Simulation summary

Formula	System	Functional	Remark	F binding energy at fixed charge state q = +5 (free-atom reference, positive = bound) [eV]	E_b(F) at E_F = E_V of a-InGaZnO4 (vs. free F atom, E_b > 0 means bound) [eV]	Binding energy with respect to atomic F (positive = exothermic binding) at E_F = E_V + E_g/2 of amorphous InGaZnO4 [eV]	F binding energy with E_F at the conduction band edge of a-InGaZnO4 (free-atom reference, positive = bound) [eV]
C_O with added F near the a-SiO2/a-InGaZnO4 interface	4.0 Å deep in a-InGaZnO4, measured from interface 1	DFT-r2SCAN	one site in one model; includes a wider rearrangement of the stack; an unsure charge correction; not checked against measurements	6.43	3.42	4.18	4.74